First-principles data

According to a learned potential (on structures that it relaxed and DFT didn't), lithium orthoantimonate (space group I4̄3m, #217) (ion: O, by: vacancy, directions: 1) has a migration barrier for O by vacancies along the easiest path, by a learned potential of 2.08 eV.

According to a learned potential (on structures that it relaxed and DFT didn't), potassium zinc oxide (K₂ZnO₂) (space group Ibam, #72) (ion: O, by: vacancy, directions: 1) has a migration barrier for O by vacancies along the easiest path, by a learned potential of 0.47 eV.